LDA gives IrNbHf2O8 in Cmm2 a computed Eg (direct) of 0.608 eV.
AK13 gives GaZnNO in Pca21 a computed Eg (direct) of 2.304 eV.
RS-DDH predicts that ZnPb3Se2Te2 in R3m has a computed Eg (direct) of 1.357 eV.
HSE06 predicts that PbHgCl6 in R-3 (with the lattice vectors of HgSnCl6) has a computed Eg (direct) of 1.728 eV.
r2SCAN+D3(BJ)-ATM predicts that GaNbO4 in C2/m has a computed Eg (direct) of 4.311 eV.
r2SCANh+SOC predicts that Zr2CN4 in P-3m1 has a computed Eg (direct) of 3.303 eV.
SCAN predicts that ScGa2N3 in Imm2 (on the lattice of ScIn2N3) has a computed Eg (direct) of 1.835 eV.
PBEsol gives SnZn2Se4 in I-4 a computed Eg (direct) of 0.737 eV.